Calculated properties

r2SCAN+rVV10 run on BiFeO (space group No. 13) finished: average volume of bismuth atoms by Bader partitioning = 30.6 Å^3, average volume of iron atoms by Bader partitioning = 11.0 Å^3, average volume of oxygen atoms by Bader partitioning = 12.6 Å^3
DFT-r2SCAN run on LiCeZr₂N₄ (space group No. 63) finished: average volume of lithium atoms by Bader partitioning = 2.4 Å^3, average volume of cerium atoms by Bader partitioning = 17.1 Å^3, average volume of zirconium atoms by Bader partitioning = 10.9 Å^3, average volume of nitrogen atoms by Bader partitioning = 14.1 Å^3
DFT-r2SCAN run on La5V3O7Se6 (space group Pmmn) finished: average volume of lanthanum atoms by Bader partitioning = 18.8 Å^3, average volume of vanadium atoms by Bader partitioning = 9.2 Å^3, average volume of oxygen atoms by Bader partitioning = 12.9 Å^3, average volume of selenium atoms by Bader partitioning = 27.3 Å^3
DFT-r2SCAN run on EuRh₃C (space group No. 221) finished: average volume of europium atoms by Bader partitioning = 15.6 Å^3, average volume of rhodium atoms by Bader partitioning = 16.5 Å^3, average volume of carbon atoms by Bader partitioning = 8.0 Å^3
r2SCAN+U run on Ag₃CoF₇ (space group No. 1) finished: average volume of silver atoms by Bader partitioning = 17.9 Å^3, average volume of cobalt atoms by Bader partitioning = 7.3 Å^3, average volume of fluorine atoms by Bader partitioning = 12.8 Å^3
r2SCAN+rVV10 run on Cs₂AgYbCl₆ (space group No. 225) finished: average volume of cesium atoms by Bader partitioning = 37.5 Å^3, average volume of silver atoms by Bader partitioning = 18.0 Å^3, average volume of ytterbium atoms by Bader partitioning = 13.6 Å^3, average volume of chlorine atoms by Bader partitioning = 30.9 Å^3
r2SCAN+rVV10 run on Ag₂NpBr₆ (space group No. 162) finished: average volume of silver atoms by Bader partitioning = 19.5 Å^3, average volume of neptunium atoms by Bader partitioning = 19.4 Å^3, average volume of bromine atoms by Bader partitioning = 34.2 Å^3
DFT-r2SCAN run on Co₄Ni₁₅Al (space group No. 123) finished: average volume of cobalt atoms by Bader partitioning = 10.3 Å^3, average volume of nickel atoms by Bader partitioning = 11.2 Å^3, average volume of aluminum atoms by Bader partitioning = 4.9 Å^3
DFT-r2SCAN run on CePt₂B (space group No. 180) finished: average volume of cerium atoms by Bader partitioning = 18.6 Å^3, average volume of platinum atoms by Bader partitioning = 21.6 Å^3, average volume of boron atoms by Bader partitioning = 7.3 Å^3
DFT-r2SCAN run on Li₄Sc₃PaS₈ (space group No. 166) finished: average volume of lithium atoms by Bader partitioning = 3.8 Å^3, average volume of scandium atoms by Bader partitioning = 10.4 Å^3, average volume of protactinium atoms by Bader partitioning = 19.5 Å^3, average volume of sulfur atoms by Bader partitioning = 29.2 Å^3
DFT-r2SCAN run on Eu3Y(PO4)4 (space group Cm) finished: average volume of europium atoms by Bader partitioning = 14.3 Å^3, average volume of yttrium atoms by Bader partitioning = 12.0 Å^3, average volume of phosphorus atoms by Bader partitioning = 2.8 Å^3, average volume of oxygen atoms by Bader partitioning = 14.6 Å^3
r2SCAN+rVV10 run on PuHIBr (space group No. 160) finished: average volume of plutonium atoms by Bader partitioning = 19.9 Å^3, average volume of hydrogen atoms by Bader partitioning = 7.5 Å^3, average volume of iodine atoms by Bader partitioning = 40.6 Å^3, average volume of bromine atoms by Bader partitioning = 34.3 Å^3
DFT-r2SCAN run on La₂CoZn₁₆ (space group No. 160) finished: average volume of lanthanum atoms by Bader partitioning = 22.2 Å^3, average volume of cobalt atoms by Bader partitioning = 14.5 Å^3, average volume of zinc atoms by Bader partitioning = 15.5 Å^3
r2SCAN+rVV10 run on RbLiOsBr₆ (space group No. 149) finished: average volume of rubidium atoms by Bader partitioning = 29.4 Å^3, average volume of lithium atoms by Bader partitioning = 3.7 Å^3, average volume of osmium atoms by Bader partitioning = 15.5 Å^3, average volume of bromine atoms by Bader partitioning = 37.1 Å^3
DFT-r2SCAN run on U₃Pd₃Sb₄ (space group No. 220) finished: average volume of uranium atoms by Bader partitioning = 21.9 Å^3, average volume of palladium atoms by Bader partitioning = 20.0 Å^3, average volume of antimony atoms by Bader partitioning = 27.1 Å^3
r2SCAN+rVV10 run on NaTl2RuCl6 (space group Fm-3m) finished: average volume of sodium atoms by Bader partitioning = 8.1 Å^3, average volume of thallium atoms by Bader partitioning = 31.3 Å^3, average volume of ruthenium atoms by Bader partitioning = 13.0 Å^3, average volume of chlorine atoms by Bader partitioning = 27.5 Å^3
DFT-r2SCAN run on CoPd₆Au (space group No. 123) finished: average volume of cobalt atoms by Bader partitioning = 11.0 Å^3, average volume of palladium atoms by Bader partitioning = 15.2 Å^3, average volume of gold atoms by Bader partitioning = 17.2 Å^3
r2SCAN+rVV10 run on Cs₂OsBrCl₅ (space group No. 107) finished: average volume of cesium atoms by Bader partitioning = 35.0 Å^3, average volume of osmium atoms by Bader partitioning = 14.0 Å^3, average volume of bromine atoms by Bader partitioning = 33.4 Å^3, average volume of chlorine atoms by Bader partitioning = 29.5 Å^3
DFT-r2SCAN run on Li2AgNpSe4 (space group P2/m) finished: average volume of lithium atoms by Bader partitioning = 3.9 Å^3, average volume of silver atoms by Bader partitioning = 18.6 Å^3, average volume of neptunium atoms by Bader partitioning = 19.8 Å^3, average volume of selenium atoms by Bader partitioning = 32.4 Å^3
DFT-r2SCAN run on PaU₂S₆ (space group No. 71) finished: average volume of protactinium atoms by Bader partitioning = 18.6 Å^3, average volume of uranium atoms by Bader partitioning = 19.7 Å^3, average volume of sulfur atoms by Bader partitioning = 25.2 Å^3
DFT-r2SCAN run on CePt (space group Cmcm) finished: average volume of cerium atoms by Bader partitioning = 20.6 Å^3, average volume of platinum atoms by Bader partitioning = 27.6 Å^3
r2SCAN+U+rVV10 run on Fe2OsCl8 (space group P-1) finished: average volume of iron atoms by Bader partitioning = 10.9 Å^3, average volume of osmium atoms by Bader partitioning = 13.7 Å^3, average volume of chlorine atoms by Bader partitioning = 27.1 Å^3
DFT-r2SCAN run on CaCo2In5 (space group Immm) finished: average volume of calcium atoms by Bader partitioning = 16.5 Å^3, average volume of cobalt atoms by Bader partitioning = 18.4 Å^3, average volume of indium atoms by Bader partitioning = 24.6 Å^3
r2SCAN+U run on CoP₂O₇ (space group No. 2) finished: average volume of oxygen atoms by Bader partitioning = 14.2 Å^3